Computed values

optB88-vdW gives K2LiP in R3m, No. 160 (remark: doubtful: it relaxed to a cell whose proportions differ from the given one's by over 8%) an incompressibility of 15 GPa.